Computed values

Task: estimate the r²SCAN result for N-doped 4H-SiC (P6₃mc, 1.3×10²¹ cm⁻³, 2.78% of Si sites substituted) (periodic neutral impurity centers of C_1h symmetry, pseudo-cubic site with a first shell of 4 C, pristine r2SCAN lattice vectors, non-SOC calculation) (remark: not checked against measurements; another form is close in energy, and other methods may prefer it; the valence band edge is ill-defined).
Answer: shift of the lowest minority-spin VBM-derived level upon doping -0.328 eV, host VBM character of the lowest VBM-derived minority-spin level 17 %, ΔE on doping, 2nd-lowest split VBM level (minority spin) 0.004 eV, minority-spin spectral weight carried by the second-lowest level arising from the splitting of the valence band maximum (VBM) 48 %, shift on doping of the third-lowest level into which the valence band edge splits (minority spin) 0.617 eV and spectral weight of the third-lowest level into which the valence band edge splits (minority spin) 24 %

Q: What does r2SCAN on HSE06 geometries give for the N-N pair (N_O–N_O) in alpha-Al2O3 [No. 167] (charge +2, spin 1, about C1 symmetry, nucleus: N with 1 N at 1.28 Å and 3 Al at 2.01 to 2.12 Å, part of the defect, 1.28 Å from the atom with the most spin)?
A: The ¹⁴N nuclear quadrupole coupling constant is -1.69 MHz and the net unpaired spin inside the atomic Voronoi polyhedron is 0.780 electrons.

Q: What does harmonic transition-state theory on RPBE//rev-vdW-DF2 give for CHC(O)CHCC(C)CC* → CCC(C)CCHC(C)O* + H* on Ru(10$\bar{1}$1)?
A: The log10 of the forward rate constant in s⁻¹ at 200 °C is 11.7, the log10 of the forward rate constant in s⁻¹ at 300 °C is 12.2, the log10 of the forward rate constant in s⁻¹ at 400 °C is 12.5 and the log10 k_b (s⁻¹ per site, unit coverages) at 300 °C is 6.0.

Task: estimate the ωB97M-V//PBE0-D3(BJ) result for the gas-phase reaction Al(CH3CH2CH2CH2)(CH3)2 → Al(CH3)2 + CH3CH2CH2CH2 (remark: not checked against measurements).
Answer: heat of reaction, ΔH, at 298 K 340.3 kJ mol⁻¹

Task: estimate the HSE06 on r2SCAN geometries result for an O atom (bonded to 1 In, 1 Ga and 1 Zn; 2.88 Å from the defect) at interstitial H (charge -1; as H on metal; nearest metals Ga at 1.6 Å, Zn at 1.8 Å, Ga at 2.9 Å, In at 3.0 Å and Ga at 3.2 Å) in amorphous InGaZnO4 (remark: such values missed their lab check; a learned potential made the glass; usually not the lowest form at this charge; the sign means little, as η is near 1).
Answer: ¹⁷O quadrupole coupling C_Q (eQV_zz/h) -3.93 MHz

Task: estimate the DD-PBE0 on HSE06 geometries result for a vacancy of O next to a vacancy of O in HfSiO4 [I41/amd] (charge +1, spin 1/2, about C2v symmetry, nucleus: O with 1 Si at 1.66 Å and 2 Hf at 2.13 to 2.28 Å, 1.66 Å from the atom with the most spin, mean of 2 alike).
Answer: ¹⁷O isotropic hyperfine coupling constant -3.19 MHz, ¹⁷O axial hyperfine parameter b with A∥ = a + 2b -5.32 MHz, eQV_zz/h at the ¹⁷O nucleus -2.78 MHz and net unpaired spin inside the atomic Voronoi polyhedron 0.032 electrons

Q: What does r2SCAN+rVV10 give for wurtzite AlN with Yb on 33.3% of the cation sites (stress-free, one quasi-random Al32Yb16N48 cell, lowest unconstrained path found for polarization reversal in 48 formula units) (remark: 4f levels left out)?
A: The cell volume per cation at the saddle point is 24.80 Å³, the axial ratio c/a at the transition state is 1.543 and the calculated band gap (at the transition state) is 3.23 eV.

Q: What does LAK on r2SCAN geometries give for an O atom (bonded to 2 In and 1 Ga; 3.13 Å from the defect) at an O vacancy (charge 0; the missing O was bonded to 1 In, 1 Ga and 1 Zn; nearest metals Ga at 1.5 Å, In at 1.7 Å, Zn at 2.0 Å, Ga at 3.1 Å and Zn at 3.5 Å) in amorphous phase of In-Ga-Zn-O with 2:1:1 cation stoichiometry (remark: such values missed their lab check; a learned potential made the glass)?
A: The ¹⁷O quadrupole coupling C_Q (eQV_zz/h) is 4.23 MHz.

Q: What does HSE06 ΔSCF on r2SCAN+rVV10 geometries give for a Si atom (in C3H9Si; bonded to 3 C, and to N of the surface) of reacted SiHMe3 (split into C3H9Si (on N) and H (on Si)) on amorphous Si3N4 with areal densities of 4.3 × 10¹⁴ NH2/cm² and 4.3 × 10¹⁴ NH/cm² (surface coverage 0.86 nm⁻²) (remark: its lab check passed, but had no case like this; one small patch, and a learned potential made the glass; the surface is metastable, as it has a lower form; other products may be lower)?
A: The Si 2p3/2 XPS peak position on a binding-energy scale zeroed at the adsorbate-free surface's vacuum level and calibrated with one measured line is 104.74 eV and the binding energy offset of the silicon 2p3/2 photoemission peak from the substrate's own peak is -0.53 eV.

Q: What does ωB97M-V//ωB97X-D3(BJ) give for the gas-phase reaction Ru(EtCp)(dmpd) + Si(OH)(NH2)3 → Ru(OSi(NH2)3)(EtCp) + Hdmpd (second reactant: a molecular model of a silanol on nitride; surface modeled: silicon nitride; Hdmpd: 2,4-dimethyl-1,3-pentadiene, dmpd: 2,4-dimethylpentadienyl)?
A: The Eckart tunneling correction factor for the highest transition state at 100 °C is 1, the Eckart tunneling correction factor for the highest transition state at 200 °C is 1, the Eckart tunneling correction factor for the highest transition state at 300 °C is 1 and the Eckart tunneling correction factor for the highest transition state at 400 °C is 1.

Q: What does PBEsol ΔSCF on r2SCAN geometries give for an O atom (bonded to 2 Zr at 2.10 to 2.43 Å and 2 Hf at 2.13 to 2.33 Å; 4.0 Å into the orthorhombic Hf0.5Zr0.5O2 from the electrode's outer plane that the polarization points away from) in a stack of orthorhombic Hf0.5Zr0.5O2 between TiN(111) electrodes with 5.6 more O per nm² (remark: atoms' shifts narrowly missed their lab check; one small model of the interface; the oxide has a head-to-head domain wall; the oxide's binding energies are probably too high)?
A: The oxygen 1s photoelectron binding energy E_b below the Fermi level, calibrated to one experimental reference line is 531.57 eV.

Q: What does ωB97M-V//ωB97X-D3(BJ) give for dissociative electron capture by SbH yielding Sb⁻ + H in the gas phase (remark: not checked against measurements)?
A: The thermodynamic energy threshold E_thr at 0 K is 1.45 eV.

Q: What does r2SCAN ΔSCF on r2SCAN+rVV10 geometries give for a Cl atom (bonded to Zr, and to Ti of the surface; Cl-Zr 2.77 Å, Cl-surface Ti 2.64 Å; one of 2 alike) of intact adsorbed ZrCl4 on pristine C54 TiSi2(001) (surface coverage 0.64 nm⁻²) (remark: not checked against measurements; the thin slab distorts; the surface is metastable, as it has a lower form; partly dissociated, with a bond stretched by over 18%)?
A: The Cl 2p3/2 core-electron binding energy shift (ΔCEBE) relative to Cl bound to Zr in an isolated ZrCl4 molecule once the adsorbate-free substrate's work function is added is -3.59 eV, the initial-state contribution to the Cl 2p3/2 core-level shift relative to Cl bonded to Zr in gas-phase ZrCl4, with the work function of the adsorbate-free surface added is -1.21 eV and the final-state relaxation contribution to the Cl 2p3/2 chemical shift from chlorine bonded to zirconium in the free ZrCl4 molecule, vacuum-referenced by adding the adsorbate-free surface's work function is -2.38 eV.

Q: What does r2SCAN on r2SCAN+rVV10 geometries give for a vacancy of O at the 180° domain wall on (11-20) in R3c LiNbO3 (Y wall, defect charge +2 e, site (0.875, 0.25, 0.625) of the paraelectric rhombohedral parent cell, A_wall = 82 Å² per defect) (remark: not checked against measurements)?
A: The energy barrier for moving the defect-free domain wall over the same wall area is 0.214 eV.

Task: estimate the r2SCAN+rVV10 on r2SCAN geometries result for an extra Ru atom in amorphous Zr2Al2O7 (charge 0, mean over cells) (remark: not checked against measurements; a learned potential made the glass).
Answer: barrier for 10 Å migration out of its deepest site 2.71 eV

Task: estimate the rev-vdW-DF2 on r2SCAN+rVV10 geometries result for one Ni atom on free-standing graphene with a single C vacancy, at 2% biaxial tension (remark: not checked against measurements; leaving the opening costs more).
Answer: penetration barrier through the sheet from the landing site 1.53 eV

Task: estimate the r2SCAN+rVV10 result for a single Si adatom on bare Si(100), with buckled dimers (p(2×2)).
Answer: shortest distance to an Si atom at the most stable adsorption site 2.36 Å, elevation above the unadsorbed surface's outermost atom at the energetically lowest site 0.65 Å, Bader charge in the ground-state adsorption site 0.28 e and magnitude of the Hirshfeld atomic spin population N↑ − N↓ of the adatom at the minimum-energy site 0.00 Bohr magnetons

Task: estimate the PBEsol result for zb-AlN:Zn,Zr with Zn on 16.7% and Zr on 16.7% of cation sites (cell and ions relaxed to zero stress, single Al32Zn8Zr8N48 SQS cell) (remark: not checked against measurements).
Answer: lattice constant a 4.504 Å

Q: What does r2SCAN + a Boltzmann size-effect model give for cuprostibite (Cu2Sb) (single-crystalline, (001) top surface, I ∥ [100], specularity parameter p = 0 at all surfaces) (remark: not checked against measurements; its bulk resistivity comes from a calculation that missed its lab check)?
A: The 295 K resistivity of a square nanowire, 5 nm × 5 nm cross-section is 29.3 μΩ cm, the 295 K resistivity of a square nanowire, 10 nm × 10 nm cross-section is 18.9 μΩ cm and the 295 K resistivity of a square nanowire, 20 nm × 20 nm cross-section is 13.5 μΩ cm.

Task: estimate the HISS result for chlorine incorporated in place of oxygen in an amorphous oxide of In, Ga and Zn in the atomic ratio 4:2:3 (site: O, original coordination: 2 Ga (1.89, 1.92 Å) + 2 In (2.29, 2.30 Å), Fermi level: CBM, reference states: ½Cl2 and ½O2) (remark: a learned potential made the glass; not checked against measurements; one site in one model; includes a lasting rearrangement of the glass).
Answer: defect formation energy E^f[X^q] for q = -1 4.17 eV

Q: What does HSE06 give for intact Zn–O bond near the amorphous HfO2/amorphous InGaZnO4 interface (0.4 Å into the amorphous HfO2 from interface 1, total charge 0, reaction: among the atoms of Zn-O + HF, a step that breaks Ga-O, Ga-O, Zn-O, Zn-O, O-H, Hf-O and Hf-O and forms Zn-O, O-H and Hf-O) (remark: one path at one site in one model; not checked against measurements)?
A: The reaction energy, ΔE is -0.25 eV.

Q: What does ωB97X-D3(BJ) give for gaseous HfCp(NMe2)⁻ (doublet, anion of: (cyclopentadienyl)(dimethylamido)hafnium)?
A: The Hirshfeld partial charge on hafnium is 0.02 e, the Hirshfeld charge on the Cp ligand is -0.56 e, the Hirshfeld charge of the dimethylamido group is -0.47 e, the Hirshfeld N_α − N_β for the Hf atom is 0.79, the Hirshfeld spin density on the cyclopentadienyl ligand is 0.21 and the Hirshfeld ρ_spin(NMe₂) is 0.00.

Task: estimate the ωB97X-D3(BJ) result for gaseous GaH2Br (name: bromodihydridogallium).
Answer: ZPVE 0.389 eV

Q: What does PBEsol + transition-state theory with r2SCAN vibrations give for OsAl [No. 221] (at stoichiometry) (remark: the same calculation in r2SCAN missed its lab check on diffusion in compounds; a lower path may exist)?
A: The -d ln D/d(1/k_BT) at 300 °C, D being the net-transport (not tracer) diffusivity of Al is 5.32 eV, the log10 of the mass-transport (non-tracer) diffusion coefficient of Al in cm²/s at 100 °C is -70.3, the log10 of the mass-transport (non-tracer) diffusion coefficient of Al in cm²/s at 300 °C is -45.2 and the log10 of the mass-transport (non-tracer) diffusion coefficient of Al in cm²/s at 400 °C is -38.3.